amorphous In-Ga-Zn-O (In:Ga:Zn = 3:2:1), Zn atom (bonded to 4 O; 2.59 Å from the defect) at interstitial H (charge -1; as a hydroxyl; nearest metals Ga at 2.3 Å, Zn at 2.6 Å, In at 2.7 Å, Ga at 2.7 Å and Ga at 3.0 Å) by DFT (r2SCAN) (remark: not checked against measurements; a learned potential made the glass; it may ionize in a larger cell; metals trap two of the electrons, and in HSE06 such forms are almost never as stable as charge +1; without the cell's charged background, about 0.2 eV higher per unit of positive charge; with the core hole its sign may differ) → initial-state Zn 1s core-level shift (CLS) from the mean Zn binding energy in the defect-free film 0.26 eV, initial-state chemical shift of the Zn 1s XPS binding energy from the same atom's defect-free value -0.05 eV